Computed values

## (110) Al2NiTi surface [P4/mmm, No. 123], d_slab = 10.0 Å
HSE06 results
density of states within about 0.2 eV of the Fermi level: 0.579 states/eV per atom

## AgPd2Sc4, (0001)-oriented film, ~15 Å thick, indexed on the ordered crystal's axes, outermost Sc replaced by Er
PBEsol results
density of states within about 0.2 eV of the Fermi level: 1.915 states/eV per atom
spin polarisation near the Fermi level: -54.19 %
largest spin moment on one atom: 2.370 μB